Computed values

With r2SCAN meta-GGA, we obtain for AgCuHgSiS4 in I-4 a net magnetic moment of 0.00 μB per atom.
Calculations on BGe₂Ni₆ in P6̄2m with r2SCAN meta-GGA yield a net magnetic moment of 0.00 μB per atom.